Calculated properties

Compound  Case  Method  Remark  Result
gas-phase dissociative electron attachment e⁻ + EtCHO → C2H5⁻ + HCO  parent molecule: propanal  B2GP-PLYP-D3(BJ)//ωB97X-D3(BJ)  not checked against measurements  reaction threshold energy from thermochemistry at 0 K 3.77 eV
reaction Si2H6* → 2 SiH3* on Si/Ti-terminated C54-TiSi2(131) (axes a < b < c)  -  r²SCAN+rVV10//rev-vdW-DF2  the same calculation in rev-vdW-DF2 missed its lab check  transition-state energy relative to the adsorbed reactant 0.74 eV; transition-state level on the energy profile, with the gas-phase reactant as zero -1.02 eV
the reaction Mo(NH2)Br2* → Mo(HBr)(NH)Br* on Mo/N-terminated β-Mo2N(001)  -  r²SCAN+rVV10//rev-vdW-DF2  this method puts whole depositions too far uphill; the program warned about an electronic state  energy of reaction with all species adsorbed separately 1.99 eV
P21/c Hf0.5Zr0.5O2 with 12.5% of the cations replaced by Sb, charge-balanced by O vacancies at 3.12% site concentration  no applied stress, one SQS realization with cell contents Hf14Zr14Sb4O62  r²SCAN  -  average clamped static dielectric constant 22.1; lowest principal clamped static permittivity ε^S 18.1; intermediate principal static dielectric constant at constant strain 22.4; highest principal component of the static clamped-strain permittivity 25.8
wurtzite GaN with Mg on 16.7% of the cation sites and Nb on 8.33% of the cation sites  stress-free, one quasi-random Ga36Mg8Nb4N48 cell  r²SCAN  not checked against measurements  lattice parameter a 3.239 Å; c 5.214 Å
single Zn adatom on suspended graphene with a 555-777 divacancy (3 pentagons, 3 heptagons)  -  HSE06+rVV10 on r²SCAN+rVV10 geometries  the same calculation in r2SCAN+rVV10 missed its lab check  maximum binding energy over all sites, relative to the free atom (positive = bound) 0.16 eV; ΔE_TS for atom permeation, referenced to the gas-phase atom 5.06 eV; lowest-energy-site energy with respect to an adatom on the pristine monolayer -0.01 eV; transition-state energy for passing through the sheet, relative to an adatom on the pristine sheet 5.22 eV
gas-phase reaction Sn(NMe2)(OH)3 → Sn(OH)3 + NMe2  -  PBE0-D3(BJ)  -  Sn-L bond length in the reactant (L = leaving ligand, bound through N) 1.993 Å; total Wiberg-Mayer bond index to the leaving ligand 0.82; relaxed stretching force constant of the bond being broken 280 N/m; sum of Bader atomic charges over the leaving ligand in the reactant -0.49 e; vertical bond dissociation energy, electronic energy only 251 kJ/mol
amorphous multicomponent oxide with In, Ga and Zn cations in a mole ratio of 1:3:6  Ga atom (bonded to 4 O; to 5 O without the defect; 2.40 Å from the defect) at an O vacancy holding one H (charge -1; as H on metal; the missing O was bonded to 2 Ga and 1 Zn; nearest metals Ga at 1.8 Å, Zn at 2.0 Å, Ga at 2.4 Å, Zn at 2.5 Å and Zn at 3.1 Å)  HSE06 on r²SCAN geometries  such values missed their lab check; a learned potential made the glass; it may ionize in a larger cell; metals trap two of the electrons, and in HSE06 such forms are almost never as stable as charge +1  nuclear quadrupole coupling constant C_Q of ⁷¹Ga 25.7 MHz
amorphous multicomponent oxide with In, Ga and Zn cations in a mole ratio of 4:1:1  O atom (neighbours Ga at 1.90 Å (which has 6 O), Zn at 1.96 Å (5 O), In at 2.02 Å (5 O); 3.18 Å from the defect) at an O vacancy (charge +2; the missing O was bonded to 3 In and 1 Zn; nearest metals In at 2.4 Å, In at 2.6 Å, Zn at 2.6 Å, In at 2.7 Å and In at 3.3 Å)  LAK ΔSCF on r²SCAN geometries  not checked against measurements; a learned potential made the glass; without the cell's charged background, about 0.2 eV higher per unit of positive charge  ΔBE(O 1s) relative to the O mean in the defect-free film -0.27 eV
reaction Ni(EtCp)2(g) + 2 SiH4(g) → NiSi2(s) + 2 cyclo[C(CCH2)CHCHCHCH](g) + 7 H2(g)  -  r²SCAN+rVV10//rev-vdW-DF2  this method missed its lab check, putting depositions too far uphill  reaction energy from total electronic energies 4.77 eV; thermodynamic driving force as ΔG of reaction at 200 °C, each gas at 1 bar 0.30 eV; thermodynamic driving force as ΔG of reaction at 300 °C, each gas at 1 bar -0.44 eV; thermodynamic driving force as ΔG of reaction at 400 °C, each gas at 1 bar -1.21 eV
ligand-exchange equilibrium [Hf(OH)4(H2O)2] + CH4N2O ⇌ [Hf(CH4N2O)(OH)4(H2O)] + H2O in water  ligand, in any protonation state: urea  LC-ωPBE-D3(BJ)/SMD//B3LYP-D4 with no outer waters  not checked against measurements, and ωB97M-V/SMD's mean absolute error on binding constants is 8.1 log units  log_10 K (25 °C) 1.9
bare monoclinic ZrO2(-111)  ordered monolayer of the thiol C4H10S (R-SH → RS* + H*, R = butyl, H* on a surface anion)  r²SCAN+rVV10 on rev-vdW-DF2 geometries  this kind of calculation missed its lab check; at one density or more, protons moved, so the layer isn't quite the equation's product  surface coverage giving the lowest energy per molecule, out of 2.25 and 4.51 2.25 molecules/nm²
H/Si(001)-(2×1) with ε∥ = −1.5%  reaction SiCl2(g) + H* → SiHCl2* (insertion in a surface bond) at a surface Si atom, slab model with a 2.29 nm² lateral cell  r²SCAN+rVV10  -  R(Si-Si) in the transition-state geometry, new bond 2.34 Å; d(Si–H) at the TS (bond formed) 1.64 Å; d(Si–H) at the TS (bond cleaved) 1.90 Å; minimum possible magnitude of the imaginary frequency at the saddle point 410 cm-1
4H-silicon carbide  N_{i} defect, 4H polytype, neutral, 1 unpaired electron, 1e20 defects/cm³, 300 K, relaxation-time approximation  HSE06 (partly with r²SCAN force constants) + T-matrix and Boltzmann transport  the same calculation in r2SCAN missed its lab check; leaves out scattering by the defect's spin or reorientation; from a small supercell, whose images affect the defect strongly  vibrational frequency below which modes carry 50% of the phonon heat flux 3.1 THz; MFP at the 50% point of the phonon thermal conductivity accumulation function 1200 nm
m-hafnia  C_{O}-H_{i} pair, O site in a shell of 4 Hf, mean radius 2.20 Å, charge states -2 and -3 with net moments of 1 μB and 0 μB respectively  HISS  one charge is never the lowest (negative U); the pair isn't bound at some charges; such values missed their lab check  lattice relaxation energy in charge state -2, starting from the relaxed structure of charge state -3 1.04 eV; Huang–Rhys factor in charge state -2, starting from the geometry of charge state -3 28; ħΩ (charge -2, -2/-3 configuration coordinate) 31 meV; lattice relaxation energy in charge state -3, starting from the relaxed structure of charge state -2 1.05 eV; Huang–Rhys factor in charge state -3, starting from the geometry of charge state -2 27; ħΩ (charge -3, -2/-3 configuration coordinate) 32 meV
α-cristobalite SiO2(101) with 4.9 single silanols per nm²  surface O atom (bonded to Si, and to Mo of the adsorbate; 0.3 Å below the adsorbate-free surface's top heavy atom) beside the adsorbed product of the step O-MoCl3(OH)* + H2O → O-MoCl2(OH)2* + HCl (earlier: MoCl5 binds at O-H and loses Cl as HCl, then H2O replaces the grafted group's Cl with OH, releasing HCl), coverage 0.61 per nm²  HSE06 ΔSCF on r²SCAN+rVV10 geometries  its lab check passed, but had no case like this; the product may have lower forms  binding energy E_b of the oxygen 1s level with respect to the vacuum level of the surface without adsorbates (calibrated to one measured line) 538.28 eV; O 1s core-level shift with respect to the substrate line 0.33 eV